DFT results

[r2SCAN meta-GGA] iridium monosilicide (IrSi) (Pnma), vacancy-mediated titanium diffusion, at an Ir lattice site with a paired Ir vacancy, cell axes ordered b < a < c (remark: not checked against measurements; an upper bound; activation energies built on it missed their lab check): migration barrier (along [010]) = 3.25 eV, upper bound on the migration barrier (within the (001) plane) = 3.51 eV, upper bound on the migration barrier (in all three dimensions) = 3.63 eV, top of the highest hop in which the guest moves (above the lowest guest-vacancy pair) = 2.88 eV
[r2SCAN meta-GGA] MgO (Fm-3m), Pt migration by the interstitial mechanism, path: the lowest for long-range travel, charge 0 (remark: not checked against measurements): migration barrier = 0.91 eV, migration volume (positive if pressure raises the barrier) = 0.4 Å³, slope of the migration barrier with tensile biaxial strain in the (001) plane (minimum over orientations) = -40 meV/%, slope of the migration barrier with tensile biaxial strain in the (001) plane (maximum over orientations) = 64 meV/%, slope of the migration barrier with tensile strain under uniaxial stress along [110] (minimum over orientations) = -36 meV/%, slope of the migration barrier with tensile strain under uniaxial stress along [110] (maximum over orientations) = 65 meV/%
[PBEsol on r2SCAN geometries] ZrB2 (P6/mmm), K migration by the vacancy mechanism, on Zr's site, paired with a vacancy of Zr (remark: not checked against measurements; activation energies built on it missed their lab check): migration barrier (within the (001) plane) = 5.05 eV, upper bound on the migration barrier (in all three dimensions) = 8.37 eV, top of the highest hop in which the guest moves (above the lowest guest-vacancy pair) = 1.72 eV
[PBEsol on r2SCAN geometries] iridium oxide (IrO₂) (P4₂/mnm), interstitial antimony (Sbᵢ) diffusion (remark: not checked against measurements; a structure wasn't relaxed in its final electronic state): migration barrier (along [001]) = 0.52 eV, migration barrier (in all three dimensions) = 1.89 eV, solution energy at the highest saddle (against bulk Sb) = 5.84 eV, energy of the true interstitial above the lowest form, where it takes a host atom's site = 0.36 eV, migration barrier as a true interstitial, never resting on a host atom's site = 0.16 eV
[r2SCAN meta-GGA] divanadium nitride (V₂N) (P3̄1m), vacancy-mediated zirconium diffusion, occupying the V lattice site, associated with a missing V atom (remark: not checked against measurements; activation energies built on it missed their lab check): migration barrier (along [001]) = 2.62 eV, upper bound on the migration barrier (in all three dimensions) = 2.66 eV, top of the highest hop in which the guest moves (above the lowest guest-vacancy pair) = 1.85 eV
[PBEsol on r2SCAN geometries] Ru₂Al₃ (I4/mmm), vacancy-mediated platinum diffusion, occupying the Ru lattice site, associated with a missing Ru atom (remark: not checked against measurements; an upper bound; activation energies built on it missed their lab check): migration barrier (within the (001) plane) = 3.38 eV, upper bound on the migration barrier (in all three dimensions) = 6.86 eV, top of the highest hop in which the guest moves (above the lowest guest-vacancy pair) = 3.10 eV
[PBEsol on r2SCAN geometries] dimolybdenum carbide (Mo₂C) (Pbcn), vacancy-mediated silver diffusion, replacing molybdenum, paired with a molybdenum vacancy, with a < c < b (remark: not checked against measurements; activation energies built on it missed their lab check): migration barrier (in all three dimensions) = 3.06 eV, top of the highest hop in which the guest moves (above the lowest guest-vacancy pair) = 1.34 eV
[RPBE] diffusion of the pair of substitutional Si and a vacancy on Ni sites in bulk CsCl-type NiAl (remark: not checked against measurements; the defect's lowest form includes an antisite, and might come apart; a path might leave an antisite behind): migration barrier = 2.11 eV
[RPBE on r2SCAN geometries] IrAl (Pm3̄m), vacancy-mediated sodium diffusion, occupying the Ir lattice site, associated with a missing Ir atom (remark: not checked against measurements; an upper bound; activation energies built on it missed their lab check): migration barrier (in all three dimensions) = 4.47 eV, top of the highest hop in which the guest moves (above the lowest guest-vacancy pair) = 1.71 eV
[r2SCAN meta-GGA] titanium monosilicide (TiSi) (Pnma), vacancy-mediated zinc diffusion, on the Si site, paired with a V_Si, axes b < c < a (remark: not checked against measurements; activation energies built on it missed their lab check): migration barrier (along [100]) = 3.01 eV, upper bound on the migration barrier (in all three dimensions) = 3.10 eV, top of the highest hop in which the guest moves (above the lowest guest-vacancy pair) = 2.89 eV
[r2SCAN meta-GGA] titanium carbide (TiC) (Fm3̄m), vacancy-mediated beryllium diffusion, occupying the Ti lattice site, associated with a missing Ti atom (remark: not checked against measurements; a lower path may be missing; may be too low, as another hop didn't converge; activation energies built on it missed their lab check): migration barrier (in all three dimensions) = 4.85 eV, top of the highest hop in which the guest moves (above the lowest guest-vacancy pair) = 3.07 eV
[RPBE on r2SCAN geometries] W2C (P-31m), Cd migration by the interstitial mechanism (remark: not checked against measurements): migration barrier (within the (001) plane) = 1.17 eV, migration barrier (in all three dimensions) = 2.88 eV, solution energy at the highest saddle (against bulk Cd) = 8.51 eV
[r2SCAN meta-GGA] Ti5Si3 (P63/mcm), Cr migration by the vacancy mechanism, on Ti's site, paired with a vacancy of Ti (remark: not checked against measurements; activation energies built on it missed their lab check): migration barrier (along [001]) = 3.10 eV, upper bound on the migration barrier (in all three dimensions) = 3.66 eV, top of the highest hop in which the guest moves (above the lowest guest-vacancy pair) = 3.10 eV
[r2SCAN meta-GGA] tantalum hemicarbide (Ta₂C) (P3̄m1), interstitial gallium (Gaᵢ) diffusion (remark: not checked against measurements): migration barrier (within the (001) plane) = 3.48 eV, upper bound on the migration barrier (in all three dimensions) = 3.89 eV, solution energy at the highest saddle (against bulk Ga) = 8.51 eV
[RPBE] rock-salt zirconium nitride (Fm3̄m), diffusion of zirconium-site platinum via zirconium vacancies, path: the lowest for long-range travel (remark: not checked against measurements): migration barrier = 3.01 eV, migration volume (positive if pressure raises the barrier) = 4.1 Å³, slope of the migration barrier with tensile biaxial strain in the (001) plane (minimum over orientations) = -131 meV/%, slope of the migration barrier with tensile biaxial strain in the (001) plane (maximum over orientations) = -72 meV/%, slope of the migration barrier with tensile strain under uniaxial stress along [100] (minimum over orientations) = -57 meV/%, slope of the migration barrier with tensile strain under uniaxial stress along [100] (maximum over orientations) = -8 meV/%
[RPBE on r2SCAN geometries] palladium silicide (Pd₂Si) (P6̄2m), vacancy-mediated cadmium diffusion, occupying the Pd lattice site, associated with a missing Pd atom (remark: not checked against measurements; activation energies built on it missed their lab check): migration barrier (within the (001) plane) = 1.07 eV, upper bound on the migration barrier (in all three dimensions) = 1.32 eV, top of the highest hop in which the guest moves (above the lowest guest-vacancy pair) = 0.09 eV
[DFT (PBEsol)] tungsten disilicide (WSi₂) (I4/mmm), substitutional W on the Si sublattice paired with a single Si vacancy (remark: the same calculation in r2SCAN missed its lab check on diffusion in compounds; a lower path may exist): migration barrier (along c) = 3.16 eV
[DD-PBE0] diffusion of the interstitial H along the Σ5 (210)[001] symmetric tilt grain boundary in diamond-cubic Si, Q = 0 (remark: not checked against measurements): migration barrier (along [001]) = 0.35 eV
[DFT (PBEsol)] interstitial F transport along the Σ3 (111)[11̄0] symmetric tilt grain boundary of CsCl-prototype RuAl (remark: not checked against measurements): migration barrier (along [1-10]) = 1.67 eV, migration barrier (along [11-2]) = 1.67 eV, migration barrier in the easiest direction minus the bulk's = 1.55 eV, migration barrier in the easiest direction minus the bulk's, plus the segregation energy = -1.07 eV
[optB86b-vdW on r2SCAN geometries] Al (Fm-3m), Bi migration by the vacancy mechanism, on Al's site, paired with a vacancy of Al (remark: not checked against measurements): migration barrier (in all three dimensions) = 0.59 eV, top of the highest hop in which the guest moves (above the lowest guest-vacancy pair) = 0.21 eV, solute-vacancy binding energy (positive if they attract) = 0.45 eV
[optB86b-vdW on r2SCAN geometries] titanium disilicide (TiSi₂) (Cmcm), vacancy-mediated antimony diffusion, replacing silicon, paired with a silicon vacancy, with a < c < b (remark: not checked against measurements; activation energies built on it missed their lab check): migration barrier (within the (010) plane) = 1.07 eV, upper bound on the migration barrier (in all three dimensions) = 2.55 eV, top of the highest hop in which the guest moves (above the lowest guest-vacancy pair) = 0.70 eV
[RPBE on r2SCAN geometries] niobium diboride (NbB₂) (P6/mmm), vacancy-mediated sodium diffusion, occupying the Nb lattice site, associated with a missing Nb atom (remark: not checked against measurements; activation energies built on it missed their lab check): migration barrier (within the (001) plane) = 6.15 eV, upper bound on the migration barrier (in all three dimensions) = 8.33 eV, top of the highest hop in which the guest moves (above the lowest guest-vacancy pair) = 2.97 eV
[r2SCAN meta-GGA] copper dialuminide (CuAl₂) (I4/mcm), vacancy-mediated yttrium diffusion, occupying the Al lattice site, associated with a missing Al atom (remark: not checked against measurements; an upper bound; activation energies built on it missed their lab check): migration barrier (within the (110) plane) = 2.17 eV, upper bound on the migration barrier (in all three dimensions) = 2.62 eV, top of the highest hop in which the guest moves (above the lowest guest-vacancy pair) = 1.88 eV
[DFT (PBEsol)] diffusion of the pair of substitutional S and a vacancy on Si sites along the Σ11 (113)[1-10] symmetric tilt grain boundary in fluorite CoSi2 (remark: not checked against measurements; a lower path may exist): migration barrier (along [1-10]) = 1.76 eV, migration barrier (along [33-2]) = 2.45 eV, migration barrier in the easiest direction minus the bulk's = -0.11 eV, migration barrier in the easiest direction minus the bulk's, plus the segregation energy = -1.73 eV